When a free-standing (010) film of 5 cation layers cut from monoclinic (P21/c) Hf0.5Zr0.5O2 (Hf and Zr in alternate planes, bare) is calculated with r2SCAN+rVV10 (remark: not checked against measurements; it may have no barrier to the lower form; only metastable), the interlayer separation Δz between cation planes 1 and 2 (plane 1 on the higher-vacuum-level side) is 2.398 angstrom, the interlayer separation Δz between cation planes 2 and 3 (plane 1 on the higher-vacuum-level side) is 2.646 angstrom, the interlayer separation Δz between cation planes 3 and 4 (plane 1 on the higher-vacuum-level side) is 2.609 angstrom and the interlayer separation Δz between cation planes 4 and 5 (plane 1 on the higher-vacuum-level side) is 2.611 angstrom.
When a slab model of the tetragonal HfO$_2$ (001) surface (P42/nmc, free-standing, 6 cation layers) (pristine surface, indexed using lattice parameters 3.6, 3.6 and 5.2 Å) is calculated with r2SCAN+rVV10 (remark: not checked against measurements), the interlayer spacing between cation layers 1 and 2 (numbered from the surface, averaged over both faces) is 2.634 angstrom, the interlayer spacing between cation layers 2 and 3 (numbered from the surface, averaged over both faces) is 2.600 angstrom and the interlayer spacing between cation layers 3 and 4 (numbered from the surface, averaged over both faces) is 2.594 angstrom.